According to PBE+U, Sr₂CuSbO₆ (Fm3̄m) (+2% uniaxial strain along [001]) has a net spin moment of 0.00 μB per atom.
According to PBEsol, intermetallic NiCu (P4/nmm) (remark: doubtful) has a net spin moment of 0.18 μB per atom.
At the AM05 level, intermetallic LuVCd (I4mm) (remark: not the ground state) shows a net spin moment of 1.11 μB per atom.
According to PBE+U, the lithium iron nickel oxide Li₄Fe₃NiO₈ (R3̄m) has a net spin moment of 1.00 μB per atom.
According to PBEsol, the manganese nickel arsenide MnNiAs (P6̄2m) (at 6 GPa) has a net spin moment of 0.81 μB per atom.
At the PBE level, Fe3C (Pnma) shows a net spin moment of 1.14 μB per atom. Experimentally, it has a saturation moment per atom of 1.2 μB (cementite, 291 K, average per Fe atom at 18 C).
According to r2SCAN+rVV10, intermetallic W₅Co (Cmmm) (at 2.5 GPa) has a net spin moment of 0.38 μB per atom.
At the PBE level, the copper iron platinum fluoride CuFePt₂F₁₂ (P1̄) shows a net spin moment of 0.31 μB per atom.
At the r2SCAN level, the strontium titanium ruthenium oxide Sr₂TiRuO₆ (P4/mmm) (at 2 GPa) (remark: doubtful) shows a net spin moment of 0.20 μB per atom.
At the LDA level, NiFBr (R3m) shows a net spin moment of 0.67 μB per atom.
At the PBE level, K2NiF4-type Sr₂MnO₄ (+1.6% biaxial strain in the (001) plane) shows a net spin moment of 0.00 μB per atom.
At the PBE level, the cobalt titanium silicide Co₄Ti₄Si₇ (I4/mmm) shows a net spin moment of 0.00 μB per atom.
At the r2SCAN level, CaFe₂Si₄O₁₂ (C2) shows a net spin moment of 0.00 μB per atom.
According to vdW-DF-C09, the iron nickel boride FeNiB₂ (I4̄m2) (+2.4% biaxial strain in the (100) plane) has a net spin moment of 0.28 μB per atom.
According to revPBE, intermetallic TaFe₂ (Fd3̄m) has a net spin moment of 0.93 μB per atom.
At the PBE level, the niobium chromium phosphide NbCrP (Pnma) shows a net spin moment of 0.48 μB per atom.